DFT results

anatase-type TiO2 with Ti-site co-doping by 1 Mg and 1 W per 16 formula units, lowest arrangement found, stress-free, space group Pmm2 by r²SCAN+rVV10 (remark: not checked against measurements) -> mean bond length of Ti 1.943 Å, shortest bond of Ti 1.855 Å, effective coordination number of Ti 5.9, largest displacement of Ti from its ideal site 0.11 Å, mean bond length of Mg 2.028 Å, shortest bond of Mg 1.985 Å